Computed values

With optB88-vdW, we obtain for Mg4CuZn [I422] a calculated band gap of 0.00 eV.
Calculations on the (11-20) surface of BaSbAs [P3m1] (14.4 Å film) with rev-vdW-DF2 yield a calculated band gap of 0.00 eV.